Calculated properties

r2SCAN+rVV10 gives the MgTa₂O₆(100)/LaSF(001) interface a work of separation per unit area of 0.85 J/m^2, a minimum interfacial distance of 2.24 Å and a dipole-induced potential shift at the interface of 0.70 eV.

r2SCAN+rVV10 predicts that the SrSi₆N₈(010)/PtS(112) interface has a work of separation per unit area of 1.81 J/m^2, a minimum interfacial distance of 1.71 Å and a dipole-induced potential shift at the interface of -0.21 eV.

dielectric-dependent PBE0 gives the amorphous Ho₀.₆Al₀.₄O₁.₅/3C-SiC interface (remark: a learned potential made the glass; this method failed its lab check; 4f levels left out) a theoretical dielectric film band gap (Eg) of 6.141 eV.

r2SCAN+rVV10 gives CuZn(110) on a Si-terminated Mo₃Si(110) substrate an interface separation energy of 2.67 J/m^2, a work of adhesion (limited to the metal's work of cohesion) of 2.67 J/m^2, a wetting angle θ of 49 deg and an interfacial distance of 1.84 Å.